DFT results

## TlCuMnCl5 (space group C2/c)
r²SCAN+U+rVV10 results
average net Bader charge per Tl atom: 0.78 e
average net Bader charge per Cu atom: 0.97 e
average net Bader charge per Mn atom: 1.49 e
average net Bader charge per Cl atom: -0.65 e

## CsMoH2Br8 (space group P-1, no. 2)
r²SCAN+U+rVV10 results
average net Bader charge per Cs atom: 0.86 e
average net Bader charge per Mo atom: 1.82 e
average net Bader charge per H atom: 0.21 e
average net Bader charge per Br atom: -0.39 e

## Rb2LiUS4 (space group P2/m, no. 10)
r²SCAN+rVV10 results
average net Bader charge per Rb atom: 0.80 e
average net Bader charge per Li atom: 0.91 e
average net Bader charge per U atom: 2.18 e
average net Bader charge per S atom: -1.17 e

## YBi5 (space group Cmmm, no. 65)
r²SCAN+rVV10 results
average net Bader charge per Y atom: 1.55 e
average net Bader charge per Bi atom: -0.31 e

## Mg3Rh5Si2 (space group P4/mbm, no. 127)
DFT-r2SCAN results
average net Bader charge per Mg atom: 1.61 e
average net Bader charge per Rh atom: -1.39 e
average net Bader charge per Si atom: 1.06 e

## Ni5Zn2Sn (space group I4/mmm, no. 139)
DFT-r2SCAN results
average net Bader charge per Ni atom: -0.20 e
average net Bader charge per Zn atom: 0.22 e
average net Bader charge per Sn atom: 0.54 e

## Cs2Pd2RhS4 (space group Fmmm)
r²SCAN+rVV10 results
average net Bader charge per Cs atom: 0.81 e
average net Bader charge per Pd atom: 0.28 e
average net Bader charge per Rh atom: 0.36 e
average net Bader charge per S atom: -0.63 e

## Ag2HgO2 (space group P43212, no. 96)
DFT-r2SCAN results
average net Bader charge per Ag atom: 0.51 e
average net Bader charge per Hg atom: 0.94 e
average net Bader charge per O atom: -0.98 e

## CePd2Si2 (space group I4/mmm, no. 139)
DFT-r2SCAN results
average net Bader charge per Ce atom: 1.59 e
average net Bader charge per Pd atom: -0.76 e
average net Bader charge per Si atom: -0.04 e

## Ce(SH)2Br (space group P21/m, no. 11)
DFT-r2SCAN results
average net Bader charge per Ce atom: 1.97 e
average net Bader charge per H atom: -0.03 e
average net Bader charge per S atom: -0.61 e
average net Bader charge per Br atom: -0.71 e

## U2PuO6 (space group Immm, no. 71)
r²SCAN+U results
average net Bader charge per U atom: 2.65 e
average net Bader charge per Pu atom: 2.47 e
average net Bader charge per O atom: -1.30 e

## Ca3Y3AgTe8 (space group R-3m, no. 166)
r²SCAN+rVV10 results
average net Bader charge per Ag atom: 0.27 e
average net Bader charge per Ca atom: 1.47 e
average net Bader charge per Y atom: 1.87 e
average net Bader charge per Te atom: -1.28 e